At the r2SCAN+rVV10 level, monoclinic La2Si2O7(011) deposited on orthorhombic MgGeN2(010) shows a work per unit area to separate the interface into two free surfaces of 1.30 J/m2, a shortest interfacial contact distance of 1.98 Å and an interface dipole barrier of -2.68 eV.
At the r2SCAN+rVV10 with HSE06 band edges level, cubic MgRh2O4(100) on cubic BaSnO3(100) shows a VBM of MgRh2O4 relative to BaSnO3 of 0.508 eV and a CBM of MgRh2O4 relative to BaSnO3 of 1.04 eV.
At the r2SCAN+rVV10 with HSE06 band edges level, a face-centered cubic Rh(100) contact on tetragonal WO3(001) (remark: this method failed a lab check: a barrier's change between two metals on one substrate) shows a barrier height Φ_Bn of -0.438 eV and a barrier height Φ_Bp of 2.10 eV.
At the r2SCAN+rVV10 with HSE06 band edges level, tetragonal MgAs4(100) on orthorhombic P(010) shows a VBM of MgAs4 relative to P of -0.321 eV and a CBM of MgAs4 relative to P of 0.689 eV.